crystal; symmetry; system; theory; result
trigonal LiScSe₂; P-3m1; -; RPA@r2SCAN; energy of formation -1.81 eV/atom
rhombohedral Sc₂GeSe; R-3m; +3.38% shear strain between [0001] and [1-100]; DFT-PBEsol; "density of states within about 0.2 eV of the Fermi level 0.245 states/eV per atom; mean Fermi velocity 5.112 10⁵ m/s; energy relative to the unstrained cell 5.027 meV/atom; shear stress 2.396 GPa"
tetragonal CuAgCoBr₄; I-4; -; BEEF-vdW; energy of formation -0.51 eV/atom
CaMg2S3; P-3m1; -; DFT (LDA); hole mass (harmonic mean over directions) 0.497 m_e